At the SCAN+rVV10 level, Ag₂B (space group P3̄m1) shows a formation enthalpy of 0.25 eV/atom.